## Fe5Ga (space group Cmmm, No. 65), (001) facet, top layer half a layer of Fe, then Fe2Ga
r2SCAN results
mean in-plane tensile surface stress: 1.9 N/m

## Cs2Au2SnS4 (space group Fddd, No. 70), (011) facet, top layer Cs, then S, from the bulk band edges
HSE06 results
ionisation energy: 4.9 eV